DFT results

At the HSE06 level, Ta2Si (space group I4/mcm) ((110) plane strained biaxially by -2.4%) shows a min. optical phonon freq. at Γ (imag. as negative) of 107.7 cm-1.
According to AM05, PdCd (space group Pm-3m) has an electronic DOS in a window of about ±0.2 eV centered on the Fermi energy of 0.397 states/eV per atom.